| Crystal | Case | Theory | Remark | O 1s BE shift (initial state only) vs. mean O BE of the defect-free film [eV] | Initial-state O 1s core-level binding energy shift relative to the same atom in the defect-free structure [eV] |
|---|---|---|---|---|---|
| a-InGaZnO4 (cooling rate 3 K/ps) | O atom (bonded to 1 In and 3 Zn; 2.70 Å from the defect) at interstitial H (charge -1; as H on metal; nearest metals Zn at 1.7 Å, Ga at 1.8 Å, Ga at 3.0 Å, Zn at 3.3 Å and Ga at 3.3 Å) | DFT (r2SCAN) | not checked against measurements; a learned potential made the glass; usually not the lowest form at this charge; includes a lasting rearrangement of the glass; without the cell's charged background, about 0.2 eV higher per unit of positive charge; with the core hole its sign may differ | -0.54 | -0.44 |